CH3CNHCH2 adsorbed on Rh(111) was studied in rev-vdW-DF2, where its d(C_ads–Rh_surf), shortest equals 2.03 Å, its d(N_ads–Rh_surf), shortest equals 2.08 Å, its length of the C–N bond in the adsorbed state equals 1.48 Å and its C-C bond length of the adsorbed species equals 1.51 Å.